r²SCAN+rVV10 gives Na2Cu2TiTe4 (C2/m, monoclinic) a (ρλ)_max (worst transport axis) of 367 ×10⁻¹⁶ Ω m².
r2SCAN predicts that Sr3Ca2Al9 (R-3m) has a (ρλ)_max (worst transport axis) of 85.1 ×10⁻¹⁶ Ω m².
r2SCAN predicts that Mg3In12Sn (P4/mmm) has a (ρλ)_max (worst transport axis) of 13.7 ×10⁻¹⁶ Ω m².
r²SCAN+rVV10 gives ScMgBi2 (R3m) a (ρλ)_max (worst transport axis) of 26.6 ×10⁻¹⁶ Ω m².